Computed values

r²SCAN on r²SCAN+rVV10 geometries run on pristine Cu(111), F atom (in F5Mo; bonded to Mo, and to Cu of the surface; F-Mo 1.94 Å, F-surface Cu 2.14 Å; one of 2 alike) of the adsorbed product of the step MoF6 → MoF5* + F*, adsorbed at an areal density of 1.14/nm² (remark: may be in another magnetic state; the product may have lower forms) finished: Bader charge of F (ground state) = -0.65 e, Bader charge of F (with the core hole, counting its charge) = -0.03 e, adsorbate's gain of Bader electrons with the core hole (which overstates the charge transfer) = 0.74
r²SCAN run on molybdenite (molybdenum disulphide) (P6_3/mmc, No. 194), complex formed by phosphorus on the sulfur site and fluorine on the sulfur site, 2H polytype, at the measured lattice, charge 0, atom: F with 3 Mo at 2.20 to 2.23 Å and 1 S at 2.80 Å, part of the defect finished: Bader charge of F (ground state) = -0.71 e
r²SCAN on r²SCAN+rVV10 geometries run on O-precovered Ru(0001) (0.25 ML, hcp sites, 2×2), F atom (bonded to C, and to Ru of the surface) of intact adsorbed CF2, adsorbed at an areal density of 0.99/nm² (remark: at best metastable, as a reacted form is lower) finished: Bader charge of F (ground state) = -0.64 e, Bader charge of F (with the core hole, counting its charge) = 0.01 e, adsorbate's gain of Bader electrons with the core hole (which overstates the charge transfer) = 0.62
r²SCAN run on Nb (niobium metal) (Im-3m, No. 229), F–vacancy complex, F adjacent to 5 Nb finished: Bader charge of F = -0.84 e, Bader volume of F = 10.0 Å³
r²SCAN on r²SCAN+rVV10 geometries run on bare monoclinic HfO2(001), F atom (bonded to N; one of 2 alike) of intact adsorbed NF3, coverage 0.95 per nm² (remark: the surface is metastable, as it has a lower form; at best metastable, as a reacted form is lower) finished: Bader charge of F (ground state) = -0.27 e
r²SCAN on r²SCAN+rVV10 geometries run on amorphous Al2O3 with 7.2 OH per nm², F atom (in a molecule with no bond to the surface; bonded to C; F-C 1.31 Å; one of 4 alike) of intact adsorbed hexafluorobutadiene, coverage 0.90 per nm² (remark: one small patch, and a learned potential made the glass; the surface is metastable, as it has a lower form) finished: Bader charge of F (ground state) = -0.68 e, Bader charge of F (with the core hole, counting its charge) = 0.04 e, adsorbate's gain of Bader electrons with the core hole (which overstates the charge transfer) = 0.07, range of the initial-state F 1s shifts over the like atoms (highest less lowest) = 0.14 eV
r²SCAN on r²SCAN+rVV10 geometries run on β-Si3N4(0001) with 6.0 OH and 6.0 NH per nm², F atom (bonded to B; accepting an H bond from N; one of 2 alike) of intact adsorbed BF3, coverage 0.67 per nm² (remark: the surface is metastable, as it has a lower form; a bond of the surface opens) finished: Bader charge of F (ground state) = -0.86 e, Bader charge of F (with the core hole, counting its charge) = -0.03 e, adsorbate's gain of Bader electrons with the core hole (which overstates the charge transfer) = 0.11
r²SCAN on r²SCAN+rVV10 geometries run on bare wurtzite ZnO(10-10), F atom (in F4W; bonded to W; one of 3 alike) of the adsorbed product of the step WF5* → WF4* + F* (earlier: WF6 dissociates at its bond to F), coverage 0.75 per nm² (remark: the product may have lower forms; less sure, as electrons probably drifted into a level that the hole pulls down) finished: Bader charge of F (with the core hole, counting its charge) = 0.03 e, adsorbate's gain of Bader electrons with the core hole (which overstates the charge transfer) = 0.35